Simulation summary

Compound	Space group	Theory	Volume per atom [Å3/atom]
VGe2	P6_222	GAM	14.0